| compound | space group | system | theory | calculated smallest direct gap [eV] |
|---|---|---|---|---|
| HgP2 | Pna21 | +1.5% uniaxial strain along [001] | optB88-vdW | 1.339 |